First-principles data

W (Im-3m), ordered alloy with Y substituting for 1 of 16 W atoms, neutral W15Y supercell, space group Pm-3m, uniaxial tension along [100], transverse stresses relaxed; r²SCAN; true tensile stress at 1% strain 3.72 GPa; true tensile stress at 2.5% strain 8.93 GPa; true tensile stress at 5% strain 16.4 GPa; true tensile stress at 7.5% strain 21.9 GPa; true tensile stress at 10% strain 25.4 GPa; true tensile stress at 12.5% strain 27.6 GPa
amorphous InZnO_x (In/Zn = 1/5), O atom (bonded to 4 Zn; 2.53 Å from the defect) at an O vacancy (charge +2; the missing O was bonded to 1 In and 2 Zn; nearest metals In at 2.1 Å, Zn at 2.3 Å, Zn at 2.4 Å, Zn at 3.1 Å and Zn at 3.1 Å); r²SCAN (remark: not checked against measurements; a learned potential made the glass; without the cell's charged background, about 0.2 eV higher per unit of positive charge; with the core hole its sign may differ); initial-state oxygen 1s core-electron binding energy minus its mean value in the film without defects 0.18 eV; initial-state O 1s core-level binding energy shift relative to the same atom in the defect-free structure 0.13 eV
Ge on Hf's site near the interface of monoclinic HfO2(001) on amorphous SiO2, site 0.5 Å inside monoclinic HfO2, counted from interface 2, coordinated to 7 O; HSE (remark: one site in one model); net spin magnetic moment in charge state -1 1 Bohr magnetons; Ge–O bond length, the shortest bond of the Ge atom, in charge state -1 1.774 Å; IAO-based partial atomic charge on Ge at total charge -1 1.21 e; largest local magnetic moment by Hirshfeld analysis, on Ge, charge state -1 0.46 Bohr magnetons
reaction Al(CH3CH(CH2)CH3)(N(CH3)2)* → Al(N(CH3)2)* + CH3CH(CH2)CH3* on Al-terminated D023-ZrAl3(110); optB88-vdW//rev-vdW-DF2 (remark: the same calculation in rev-vdW-DF2 missed its lab check); forward activation barrier from the adsorbed reactant 0.88 eV
monoclinic HfO2, barium–copper complex (Ba_Hf–Cu_i), charge +1, spin 1, about C1 symmetry, nucleus: Hf with 7 O at 2.03 to 2.37 Å, 3.35 Å from the atom with the most spin; DD-PBE0 on HSE06 geometries; integrated spin magnetization in the atom's Voronoi volume -0.012 electrons
interstitial H near the pseudomorphic Al0.25Ga0.75As/GaAs(001) interface, 7.0 Å into GaAs from interface 2, bonded to 1 As + 1 Ga at charge +1 and to 1 Ga at charge -1; HSE (remark: one site in one model); net spin magnetic moment in charge state 0 1 Bohr magnetons; H–Ga bond length, the shortest bond of the H atom, in charge state 0 1.671 Å; IAO-based partial atomic charge on H at total charge 0 -0.07 e; largest local magnetic moment by Hirshfeld analysis, on As, charge state 0 0.33 Bohr magnetons
4H-SiC (P63mc), Sc on Si's site next to vanadium (V, which isn't a vacancy) on Si's site, in its lowest form at each charge; r²SCAN (remark: its two charges lie on unlike sites or axes; not checked against measurements); acceptor level (−1/0) above Ev 1.51 eV; linear pressure coefficient of ε(0/-1) − E_VBM 12 meV/GPa; pressure coefficient of EC − ε(0/-1) -10 meV/GPa
an N dangling bond (backed by two Si) near the interface of Si3N4 on Si(001), 0.6 Å into the Si from interface 1; TASK (remark: one site in one model; shallow levels aren't counted); stable defect charge at EF − EV = 0, with EV that of Si 0.00 e; q(EF = EC), Si -1 e
α-cristobalite SiO2(101) slab bearing 4.9 single silanols (≡Si-OH) per square nanometer of surface, band of the rock of CH3 bonded to O (2 modes per cell) at the reacting site after the step O-H* + SiMe3(OMe) → O-SiMe2(OMe)* + CH4, simulation cell of 1.6 nm²; rev-vdW-DF2 (remark: such values missed their lab check in r2SCAN+rVV10; the product may have lower forms); intensity-weighted centroid of the harmonic frequencies 1159 cm^-1
α-Al2O3 (R-3c), lanthanum–copper complex (La_Al–Cu_i), charge +1, atom: O with 3 Al at 1.81 to 1.86 Å and 1 La at 2.54 Å, 2.5 Å from the defect; r2SCAN ΔSCF (remark: such values missed their lab check); O 1s binding energy shift with respect to the pristine bulk 0.12 eV; initial-state contribution to the O 1s core-level shift relative to the perfect crystal 0.20 eV; core-hole screening component of the oxygen 1s XPS chemical shift vs. the defect-free crystal -0.08 eV
HfC (Fm-3m), Os impurity, element-rich limits at μi = μi(pure element) or where a vacancy formation energy reaches zero, other compounds neglected; r²SCAN (remark: not checked against measurements); activation energy for interstitial diffusion at equilibrium under Hf-rich conditions, referenced to the most stable site 6.87 eV; activation energy for interstitial diffusion at equilibrium under C-rich conditions, referenced to the most stable site 8.31 eV
CuAu-I ordered In0.5Ga0.5As, sulfur–zinc complex (S_As–Zn_Ga), In and Ga in alternate (001) planes (the real alloy is mostly random), charge 0, atom: As with 1 Ga at 2.46 Å, 1 Zn at 2.46 Å and 2 In at 2.60 Å, 2.5 Å from the defect; r2SCAN ΔSCF (remark: such values missed their lab check; one k-point can split like atoms by about 0.3 eV); As 3d binding energy shift with respect to the pristine bulk -0.25 eV; initial-state contribution to the As 3d core-level shift relative to the perfect crystal -0.28 eV; core-hole screening component of the arsenic 3d XPS chemical shift vs. the defect-free crystal 0.03 eV
cubic Y2O3 (Ia-3), N on O's site next to N on O's site, charge +1, spin 1/2, about C2 symmetry, nucleus: O with 4 Y at 2.24 to 2.33 Å, 2.97 Å from the atom with the most spin, mean of 2 alike; r2SCAN on HSE06 geometries (remark: in a test radical the isotropic part was over 25% off the all-electron value); ¹⁷O isotropic hyperfine coupling constant 0.79 MHz; ¹⁷O anisotropic HFCC A_aniso (A∥ = A_iso + 2A_aniso) -0.10 MHz
elementary step AlH(CH3)2I(ads) + Cu(ads) → AlH(CH3)I(ads) + Cu(CH3)(ads) on η2-CuAl(001) (Al/Cu termination, axes b < c < a); RPBE//rev-vdW-DF2 (remark: this method puts whole depositions too far uphill); reaction energy E_rxn, non-interacting separate adsorbates -0.41 eV
In_As near the HfO2/InAs(001) interface with In termination of the InAs, 8.2 Å into the InAs from interface 1, the upper cation-terminated (001) face of InAs against HfO2, site bonded to 4 In; HSE (remark: one site in one model; this method missed its lab check); thermodynamic charge transition level ε(+1/0) referenced to the InAs valence band maximum 0.23 eV; CTL (+1/0) depth below the InAs CBM 0.02 eV; +1/0 CTL referenced to the VBM of amorphous HfO2 2.79 eV; CTL (+1/0) depth below the a-HfO2 CBM 2.77 eV
SiH3Cl on IrSi(011) (axes b < a < c), Si termination, precovered with 7.6 Si per nm², A = 1.57 nm²; optB88-vdW//rev-vdW-DF2 (remark: the same calculation in rev-vdW-DF2 missed its lab check on clean surfaces); adsorption energy E_ads (negative = bound) -0.45 eV